formula, symmetry, case, method, remark, result
electron-impact cracking of Ir(C2H4)(CO) gas to Ir(C2H4)⁺ + CO + 2e⁻, -, -, PBE0-D3(BJ)//ωB97X-D3(BJ), not checked against measurements, thermodynamic threshold energy at 0 K 10.01 eV
In-Zn-O in the amorphous phase (In:Zn at. ratio 2:1), -, "O atom (bonded to 2 In and 1 Zn at 1.89 to 2.09 Å), undefected host, quenched structure no. 2", r2SCAN, such values missed their lab check; a learned potential made the glass, ¹⁷O quadrupolar coupling constant C_Q 5.17 MHz; asymmetry parameter of the nuclear quadrupole interaction 0.16
In-Zn-O in the amorphous phase (In:Zn at. ratio 1:3), -, "O atom (bonded to 4 Zn; to 1 In and 3 Zn without the defect; 3.00 Å from the defect) at an O vacancy (charge 0; the missing O was bonded to 1 In and 3 Zn; nearest metals In at 1.7 Å, Zn at 1.8 Å, Zn at 1.9 Å, Zn at 2.3 Å and Zn at 3.4 Å)", LAK on r2SCAN geometries, such values missed their lab check; a learned potential made the glass, ¹⁷O quadrupolar coupling constant C_Q -2.54 MHz
iodine adatom on the (0001) surface of ruthenium, -, -, rev-vdW-DF2, this method missed its lab check, "E_ads (negative if bound) -3.70 eV; E_f (vs. HI(g), H2(g)) -2.57 eV"
"4H-SiC(0001), with one H on each top Si atom, after replacing 9.2 H per nm² by F", -, 0.98 nm² cell, r2SCAN+rVV10, "a rebuilt layer, which a real surface needn't reach; on the hexagonally stacked one of this polytype's two terraces; this method missed its lab check on level shifts", "change in vacuum level on surface modification, aligned to the potential in the slab interior 1.61 eV"
TiO2 (rutile), -, "(001) epilayer, in-plane biaxial strain +3%, space group I-4, rutile prototype axes a ≤ b, monodomain, strain clamped, T = 0 K", LDA, the same calculation in r2SCAN+rVV10 missed its lab check; undoped rutile TiO2 comes out much too soft, isotropic average of the static dielectric tensor 166; static relative permittivity along the film normal 254; a-axis static dielectric constant 122; b-axis static dielectric constant 122; total (ionic + electronic) dielectric constant in the c direction 254
monoclinic HfO2, P21/c, "Nb on Hf's site next to a vacancy of O, on the O site with 3 Hf neighbours at a mean 2.08 Å, net spin 1 μB at charge +2 and 0 μB at charge +1", DD-r2SCAN, -, mass-weighted lattice relaxation ΔQ between the +2 and +1 charge states 3.59 amu^½ Å; maximum displacement of any atom between the q = +2 and q = +1 geometries 0.16 Å
a-InGaZnO4 (cooling rate 3 K/ps), -, "Ga atom (bonded to 4 O; 2.46 Å from the defect) at interstitial H (charge -1; as H on metal; nearest metals Zn at 1.5 Å, Ga at 2.5 Å, Ga at 2.7 Å, In at 2.9 Å and Ga at 3.0 Å)", HSE06 on r2SCAN geometries, "such values missed their lab check; a learned potential made the glass; usually not the lowest form at this charge; includes a lasting rearrangement of the glass; the sign means little, as η is near 1", ⁷¹Ga QCC (C_Q) 30.4 MHz
Hf0.5Zr0.5O2 (polar orthorhombic Pca2₁) doped with Ga on 6.25% of the cation sublattice and charge-balanced by vacancies on 1.56% of O sites, -, "epitaxial constraint: polar phase (001), biaxial strain +3%, orientation of lowest energy for this phase, 1 SQS, Hf15Zr15Ga2O63", r2SCAN, not checked against measurements, shortest lattice parameter of the pseudocubic cell 4.964 Å; intermediate pseudocubic lattice parameter 5.189 Å; longest edge of the pseudocubic cell 5.422 Å
F-for-O substitution in amorphous In-Zn oxide with 5 In to every 1 Zn, -, "net charge +1, twofold-coordinated fluoride, F–In distances 2.17 and 2.18 Å", r2SCAN, a learned potential made the glass, highest harmonic vibrational frequency of the defect atoms (host fixed) 406 cm^-1; net atomic charge of that F from Bader analysis -0.81 e
hafnium zirconium oxide (HfZrO4), Pc, "H in an interstitial position paired with interstitial O, polar orthorhombic phase, Hf and Zr in alternate (001) planes, charge 0, spin 1/2, about C1 symmetry, nucleus: O with 1 H at 0.99 Å, 1 Hf at 2.14 Å and 2 Zr at 2.22 to 2.39 Å, part of the defect, 2.3 Å from the atom with the most spin", DD-PBE0 on HSE06 geometries, this charge is never the stable one, isotropic hyperfine interaction with the oxygen-17 nucleus -10.2 MHz; ¹⁷O dipolar hyperfine coupling T (A∥ = a_iso + 2T) -3.08 MHz; ¹⁷O quadrupole coupling constant -4.50 MHz; net unpaired spin inside the atomic Voronoi polyhedron 0.015 electrons
Mo_4/RuAl(110) (clean surface), -, most favorable lying-down configuration, PBEsol, -, "min. d(Mo–Mo), intracluster 2.40 Å; d_min(Ru_surf) 2.44 Å; cluster net charge from Bader analysis 0.20 e; net spin magnetization of the cluster by Hirshfeld partitioning 1.2 μB; adhesion energy of the cluster to the support, without cluster relaxation energy (positive = attractive) 12.63 eV"
amorphous indium gallium zinc oxide with an atomic ratio of In:Ga:Zn = 3:1:1, -, "O atom (neighbours Zn at 1.98 Å (which has 4 O), In at 2.11 Å (5 O), In at 2.18 Å (6 O), Zn at 2.29 Å (5 O); 2.94 Å from the defect) at an O vacancy (charge +1; the missing O was bonded to 3 In; nearest metals In at 2.0 Å, In at 2.1 Å, In at 2.3 Å, In at 3.3 Å and Ga at 3.6 Å)", r2SCAN, a learned potential made the glass; it may ionize in a larger cell; this form is never the stable one in HSE06, s-orbital spin population in the atom's PAW sphere 0.007 electrons; l = 1 projected spin population in the atom's PAW augmentation sphere 0.038 electrons
In-Ga-O in the amorphous phase (In:Ga at. ratio 1:5), -, "O atom (bonded to 3 Ga at 1.86 to 1.93 Å) (the lower in coupling of 2 such), undefected host, quenched structure no. 1", r2SCAN, such values missed their lab check; a learned potential made the glass, ¹⁷O quadrupolar coupling constant C_Q 5.51 MHz; asymmetry parameter of the nuclear quadrupole interaction 0.23
TiO2 (rutile), -, "(111) epilayer with 25% of the coherency strain for MoO2, C2/c structure, axes of the rutile prototype with a ≤ b, monodomain at 0 K, mechanically clamped", PBEsol, the same calculation in r2SCAN+rVV10 missed its lab check; undoped rutile TiO2 comes out much too soft, isotropic average of the static dielectric tensor 300; static relative permittivity along the film normal 360; a-axis static dielectric constant 185; b-axis static dielectric constant 185; total (ionic + electronic) dielectric constant in the c direction 530
hafnium nitride (HfN), Fm-3m, "random distribution of hafnium vacancies, 5.8 defects per 100 lattice sites, i.e. 12% of the Hf sublattice", PBEsol, -, "electronic density of states at the Fermi energy, N(E_F) 0.22 states/(eV atom)"
α-cristobalite SiO2(101) with 4.9 F per nm², -, "etch step (*O)3SiF + H(g) → (*O)2SiHF + *O• (H• breaking the Si-O back bond, from the Si side), 1.63 nm² cell", r2SCAN+rVV10, the saddle may be that of another motion, zero-point contribution to the activation barrier measured from the adsorbed reactant 0.13 eV; vibrational zero-point correction to the saddle-point energy relative to the infinitely separated reactants 0.16 eV
SF6 on an a-Al2O3 slab with a surface density of 7.2 F per nm², -, "adsorbed as the whole molecule, 0.90 per square nanometre", r2SCAN+rVV10, "one small patch, and a learned potential made the glass; the surface is metastable, as it has a lower form", energy cost of deforming the surface to its adsorbed geometry 0.07 eV; molecular deformation energy on adsorption 0.10 eV; interaction energy of the strained adsorbate and surface in the distortion/interaction analysis -0.63 eV; nonlocal vdW term of the adsorption energy -0.23 eV
gas-phase ion-pair formation e⁻ + Sn(vinyl)3 → Sn(vinyl)2⁺ + C2H3⁻ + e⁻, -, -, B2GP-PLYP-D3(BJ)//ωB97X-D3(BJ), not checked against measurements, thermodynamic threshold energy at 0 K 8.94 eV
gas-phase dissociative ionization e⁻ + AsH2(iPr) → AsH2 + iPr⁺ + 2 e⁻, -, -, CCSD(T)//ωB97X-D3(BJ), not checked against measurements, thermodynamic threshold energy at 0 K 9.87 eV
Al3Sc intermetallic, Pm-3m, "self-supporting film (orientation (111), thickness 0.71 nm), d = 3 ML, current parallel to [1-21], T = 300 K", PBEsol on rescaled r2SCAN geometries, not checked against measurements, ballistic conductance per unit width G/W 3.03 G₀/nm; specific ballistic conductance G_b/A 0.332 ×10¹⁵ S/m²; conductance per unit cross section relative to bulk in the ballistic limit 0.587; CRTA conductivity divided by the bulk value at identical τ 0.269
gas-phase oxidative addition Ru(C2H5)Cp(CO) + SiH2Cl2 → Ru(SiH2Cl)(C2H5)CpCl(CO), -, -, transition-state theory with Eckart tunneling on PW6B95-D3(BJ)//ωB97X-D3(BJ), "the same calculation in ωB97M-V missed its lab check on rates; part of the path wasn't followed, so the barrier may be higher; may be far slower at low pressure", log10(k_∞/cm³ molecule⁻¹ s⁻¹) at 100 °C -17.8; log10(k_∞/cm³ molecule⁻¹ s⁻¹) at 200 °C -17.3; log10(k_∞/cm³ molecule⁻¹ s⁻¹) at 300 °C -17.0; log10(k_∞/cm³ molecule⁻¹ s⁻¹) at 400 °C -16.7
isolated system of one neutral yttrium atom and one neutral cadmium atom, -, "lowest electronic state found, relative to the separated-atom limit", scalar-relativistic PBE0, not checked against measurements, interaction energy at a separation of 0.3 Å 11031.5 eV; interaction energy at a separation of 0.35 Å 7558.2 eV; interaction energy at a separation of 0.4 Å 5281.1 eV; interaction energy at a separation of 0.45 Å 3729.0 eV; interaction energy at a separation of 0.5 Å 2720.3 eV; interaction energy at a separation of 0.6 Å 1560.5 eV
bare Cu(111), -, "O atom (in CH3O; bonded to C, and to 3 Cu of the surface) of reacted Ge(OMe)4 (split into C3H9GeO3 (on Cu) and CH3O (on Cu)), coverage 1.14 per nm²", PBEsol ΔSCF on r2SCAN+rVV10 geometries, "its lab check passed, but had no case like this; other products may be lower", "O 1s binding energy (referenced to the Fermi level, calibrated to one measured line) 531.11 eV"
O DB with two Hf back bonds near the amorphous HfO2/monolayer WSe2 interface, -, 1.6 Å into the a-HfO2 from interface 1, TASK, one site in one model; shallow levels aren't counted, most stable charge state from VBM to CBM of ML WSe2 -1 e
zinc-blende BP, F-43m, "interstitial Si, neutral, 1e20 defects/cm³", PBEsol (partly with r2SCAN force constants) + T-matrix and Boltzmann transport, "the same calculation in r2SCAN missed its lab check; from a small supercell, whose images affect the defect strongly", lattice thermal conductivity at room temperature with a boundary scattering length of 20 nm 24.6 W/(m·K); lattice thermal conductivity at room temperature with a boundary scattering length of 100 nm 50.9 W/(m·K); lattice thermal conductivity at room temperature with a boundary scattering length of 1000 nm 88.2 W/(m·K)
"H2Se adsorbed on Ir(111), with a quarter layer of O in fcc hollows (2×2)", -, "coverage 0.98 per nm², intact", vdW-DF2, -, length of the shortest adsorbate-to-surface Se-Ir bond 2.61 Å
amorphous indium gallium zinc oxide with an atomic ratio of In:Ga:Zn = 4:1:1, -, "O atom (bonded to 3 In and 1 Zn; 3.09 Å from the defect) at an O vacancy (charge +2; the missing O was bonded to 3 In and 1 Zn; nearest metals In at 2.4 Å, In at 2.6 Å, Zn at 2.6 Å, In at 2.7 Å and In at 3.3 Å)", LAK on r2SCAN geometries, such values missed their lab check; a learned potential made the glass, ¹⁷O quadrupolar coupling constant C_Q 3.94 MHz
CrB-type NiB, -, "crystal structure from r2SCAN, cell edges a, c, b in order of increasing length", PBEsol, -, Sharvin conductance per unit area through the (001) plane 0.841 ×10¹⁵ S/m²; Sharvin conductance per unit area through the (100) plane 0.566 ×10¹⁵ S/m²; Sharvin conductance per unit area through the (010) plane 0.694 ×10¹⁵ S/m²; Sharvin conductance per unit area through the (110) plane 0.588 ×10¹⁵ S/m²; Sharvin conductance per unit area through the (101) plane 0.670 ×10¹⁵ S/m²; Sharvin conductance per unit area through the (011) plane 0.790 ×10¹⁵ S/m²
Al(CH2CHCH2)Cl* on Al/Co-terminated CoAl(110), -, -, rev-vdW-DF2, this method missed its lab check, "E_form using solid Al and CH4, HCl and H2 gases as references -0.39 eV"
zirconium antimonide (Zr2Sb), I4/mmm, after r2SCAN structural relaxation, LAK, -, "resistivity–mean free path product for transport along a, constant-λ approximation 14.1 ×10⁻¹⁶ Ω m²; ρ₀λ product along c (constant mean free path approximation) 32.6 ×10⁻¹⁶ Ω m²; resistivity-mean free path product ρλ in the constant-λ approximation (from the orientationally averaged conductivity) 17.4 ×10⁻¹⁶ Ω m²"
hydrogen-terminated Si(001)-2×1 surface with SB steps in the rebonded configuration, -, "reaction PH3(g) + H* → PH2* + H2(g) (exchange with a surface group; the two bonds swap partners) at a surface Si atom that is rebonded to a step, lateral cell area of 4.73 nm²", RPBE//r2SCAN+rVV10, not checked against measurements, "adsorption energy before reaction (negative if bound) 0.19 eV; E_rxn (separated products vs. separated reactants) -0.07 eV; ΔE_rxn from the separated reactants to the adsorbed products, prior to desorption -0.03 eV; desorption energy of the volatile product -0.04 eV"